| compound | space group | case | method | ρ [g/cm³] | mean NN distance [angstrom] | d_min(Sn–first shell) [angstrom] | maximum distance from Sn to its first-shell neighbors [angstrom] | ε⊥ (normal to the (001) plane) [%] |
|---|---|---|---|---|---|---|---|---|
| SnGe | F-43m | -3% biaxial strain in the (001) plane | DFT-PBEsol | 5.763 | 2.618 | 2.618 | 2.618 | 2.812 |